Computed values

crystal  system  functional  remark  result
bare β-Si3N4(0001)  surface Si atom (bonded to 3 N, and to C of the adsorbate; 0.3 Å below the adsorbate-free surface's top heavy atom) beside reacted Mo(CO)6 (split into C5MoO5 (on N and Si) and CO (on N and Si)), coverage 0.67 per nm²  PBEsol ΔSCF on r²SCAN+rVV10 geometries  its lab check passed, but had no case like this; the surface is metastable, as it has a lower form; other products may be lower  Si 2p3/2 binding energy (referenced to the vacuum level of the adsorbate-free surface, calibrated to one measured line) 107.04 eV; Si 2p3/2 relative binding energy (substrate line set to zero) 0.31 eV
SiO2(101) (α-cristobalite, single SiOH: 4.9 nm⁻²)  Si atom (in CH5O3Si; bonded to H, O and C, and to O of the surface) of the adsorbed product of the step O-SiH2Me* + O3 → O-SiHMe(OOOH)* (earlier: SiH3Me binds at O-H and loses H as H2), surface coverage 0.61 nm⁻²  PBEsol ΔSCF on r²SCAN+rVV10 geometries  its lab check passed, but had no case like this; the product may have lower forms  Si 2p3/2 binding energy (referenced to the vacuum level of the adsorbate-free surface, calibrated to one measured line) 107.31 eV; Si 2p3/2 relative binding energy (substrate line set to zero) -1.10 eV
Si0.5Ge0.5(100), with OH on each dimer's Si and H on its Ge, on alternate sides of the row  surface Si atom (bonded to O and Ge, and to 2 F of the adsorbate; 0.4 Å below the adsorbate-free surface's top heavy atom) beside reacted F2 (split into 2 × F (on Si)), coverage 0.82 per nm²  HSE06 ΔSCF on r²SCAN+rVV10 geometries  one random arrangement of the alloy; other products may be lower  Si 2p3/2 binding energy (referenced to the vacuum level of the adsorbate-free surface, calibrated to one measured line) 106.65 eV; Si 2p3/2 relative binding energy (substrate line set to zero) 2.92 eV
bare NiSi(010), in the setting Pnma, whose b is the shortest axis  surface Si atom (bonded to 4 Ni and Si, and to O of the adsorbate; 0.1 Å above the adsorbate-free surface's top heavy atom) beside intact adsorbed HCHO, coverage 0.89 per nm²  PBEsol ΔSCF on r²SCAN+rVV10 geometries  its lab check passed, but had no case like this; the thin slab distorts; the surface is metastable, as it has a lower form  Si 2p3/2 binding energy (referenced to the Fermi level, calibrated to one measured line) 99.91 eV; Si 2p3/2 relative binding energy (substrate line set to zero) 0.14 eV
unpassivated Si(111) surface in the 2×2 adatom–rest-atom structure  Si atom (in C3H9Si; bonded to 3 C, and to Si of the surface) of reacted SiMe3Cl (split into C3H9Si (on Si) and Cl (on Si)), surface coverage 0.65 nm⁻²  PBEsol ΔSCF on r²SCAN+rVV10 geometries  its lab check passed, but had no case like this; the real surface's full reconstruction is left out; other products may be lower  Si 2p3/2 binding energy (referenced to the vacuum level of the adsorbate-free surface, calibrated to one measured line) 104.63 eV; Si 2p3/2 relative binding energy (substrate line set to zero) 0.41 eV
AlN(10-10), with one NH2 on each top Al and one H on each top N  Si atom (in Cl3Si; bonded to 3 Cl, and to 2 N of the surface) of the adsorbed product of the step N-H* + SiCl4 → N-SiCl3* + HCl, coverage 1.08 per nm²  HSE06 ΔSCF on r²SCAN+rVV10 geometries  its lab check passed, but had no case like this; the product may have lower forms  Si 2p3/2 binding energy (referenced to the vacuum level of the adsorbate-free surface, calibrated to one measured line) 106.46 eV